We ran r²SCAN+U on Mg4VO5 (space group R-3m) (temperature: 300) (remark: without scattering by spins) and found that its maximum directional κL at room temperature from the r2SCAN+U phonon Boltzmann transport equation is 30.60 W/(m K), its directionally averaged isotopically pure lattice thermal conductivity κ_lat at room temperature from the Boltzmann transport equation with r²SCAN+U is 28.77 W/(m K), its a-axis lattice thermal conductivity κ_lat at room temperature (r2SCAN+U, phonon BTE) is 30.60 W/(m K), its lattice contribution to the thermal conductivity along b at room temperature (Peierls–Boltzmann equation, r2SCAN with a Hubbard U correction) is 30.60 W/(m K) and its κL along c at room temperature (r2SCAN+U, phonon BTE) is 17.80 W/(m K). When Gd3CuO6 (space group P-1) (temperature: 300, grain: 50) is calculated with r²SCAN+U (remark: without scattering by spins), the maximum directional κL at room temperature from the r2SCAN+U phonon Boltzmann transport equation is 3.88 W/(m K), the directionally averaged isotopically pure lattice thermal conductivity κ_lat at room temperature from the Boltzmann transport equation with r²SCAN+U is 3.48 W/(m K), the a-axis lattice thermal conductivity κ_lat at room temperature (r2SCAN+U, phonon BTE) is 3.86 W/(m K), the lattice contribution to the thermal conductivity along b at room temperature (Peierls–Boltzmann equation, r2SCAN with a Hubbard U correction) is 3.54 W/(m K) and the κL along c at room temperature (r2SCAN+U, phonon BTE) is 3.05 W/(m K). We ran r²SCAN+U on Ni4TiGeO8 (space group Immm) (temperature: 300) (remark: without scattering by spins) and found that its maximum directional κL at room temperature from the r2SCAN+U phonon Boltzmann transport equation is 10.81 W/(m K), its directionally averaged isotopically pure lattice thermal conductivity κ_lat at room temperature from the Boltzmann transport equation with r²SCAN+U is 8.30 W/(m K), its a-axis lattice thermal conductivity κ_lat at room temperature (r2SCAN+U, phonon BTE) is 10.81 W/(m K), its lattice contribution to the thermal conductivity along b at room temperature (Peierls–Boltzmann equation, r2SCAN with a Hubbard U correction) is 6.76 W/(m K) and its κL along c at room temperature (r2SCAN+U, phonon BTE) is 6.91 W/(m K). We ran r²SCAN+U on CaV4O10 (space group P-1) (temperature: 300) (remark: without scattering by spins) and found that its maximum directional κL at room temperature from the r2SCAN+U phonon Boltzmann transport equation is 5.99 W/(m K), its directionally averaged isotopically pure lattice thermal conductivity κ_lat at room temperature from the Boltzmann transport equation with r²SCAN+U is 4.43 W/(m K), its a-axis lattice thermal conductivity κ_lat at room temperature (r2SCAN+U, phonon BTE) is 5.99 W/(m K), its lattice contribution to the thermal conductivity along b at room temperature (Peierls–Boltzmann equation, r2SCAN with a Hubbard U correction) is 2.37 W/(m K) and its κL along c at room temperature (r2SCAN+U, phonon BTE) is 4.92 W/(m K). When NaMn3(CO3)4 (space group P-1) (temperature: 300) is calculated with r²SCAN+U (remark: without scattering by spins), the maximum directional κL at room temperature from the r2SCAN+U phonon Boltzmann transport equation is 4.39 W/(m K), the directionally averaged isotopically pure lattice thermal conductivity κ_lat at room temperature from the Boltzmann transport equation with r²SCAN+U is 3.62 W/(m K), the a-axis lattice thermal conductivity κ_lat at room temperature (r2SCAN+U, phonon BTE) is 3.85 W/(m K), the lattice contribution to the thermal conductivity along b at room temperature (Peierls–Boltzmann equation, r2SCAN with a Hubbard U correction) is 4.22 W/(m K) and the κL along c at room temperature (r2SCAN+U, phonon BTE) is 3.36 W/(m K). We ran r²SCAN+U on MgFeGaO4 (space group P4122) (temperature: 300) (remark: without scattering by spins) and found that its maximum directional κL at room temperature from the r2SCAN+U phonon Boltzmann transport equation is 28.57 W/(m K), its directionally averaged isotopically pure lattice thermal conductivity κ_lat at room temperature from the Boltzmann transport equation with r²SCAN+U is 28.36 W/(m K), its a-axis lattice thermal conductivity κ_lat at room temperature (r2SCAN+U, phonon BTE) is 27.84 W/(m K), its lattice contribution to the thermal conductivity along b at room temperature (Peierls–Boltzmann equation, r2SCAN with a Hubbard U correction) is 27.84 W/(m K) and its κL along c at room temperature (r2SCAN+U, phonon BTE) is 28.57 W/(m K). When Mg3WO6 (space group R-3) (temperature: 300) is calculated with r²SCAN+U, the maximum directional κL at room temperature from the r2SCAN+U phonon Boltzmann transport equation is 3.85 W/(m K), the directionally averaged isotopically pure lattice thermal conductivity κ_lat at room temperature from the Boltzmann transport equation with r²SCAN+U is 3.72 W/(m K), the four-phonon scattering fraction for heat-carrying modes at room temperature from the Boltzmann transport equation with r2SCAN+U is 7.0 %, the r2SCAN+U BTE phonon MFP at 50% thermal conductivity accumulation at room temperature is 30.1 nm, the a-axis lattice thermal conductivity κ_lat at room temperature (r2SCAN+U, phonon BTE) is 3.85 W/(m K) and the lattice contribution to the thermal conductivity along b at room temperature (Peierls–Boltzmann equation, r2SCAN with a Hubbard U correction) is 3.85 W/(m K).